Calculated properties

Compound; Method; log10 of the forward rate coefficient in s⁻¹ at 200 °C; log10 of the forward rate coefficient in s⁻¹ at 300 °C; log10 of the forward rate coefficient in s⁻¹ at 400 °C; log10 of the backward rate constant in site⁻¹ s⁻¹ at 300 °C and unit coverages
CH2CH(C)C(CCH)CHC* dissociation into CH2CHC(CCH)CHC* and C* on Ru(10-15); harmonic transition-state theory on RPBE//rev-vdW-DF2; 11.0; 11.4; 11.8; 0.6
decomposition of surface-bound CH2CH(C)O to surface-bound CHCH(C)O and hydrogen adatom on Mo(111); harmonic transition-state theory on RPBE//rev-vdW-DF2; 6.9; 7.9; 8.6; 3.5